In₄Ag₂LiNaS₈ (space group C2)
functional: PBEsol
mixing energy relative to LiAgIn₂S₄ and NaAgIn₂S₄ in the I4̄ structure: 5.298 meV/atom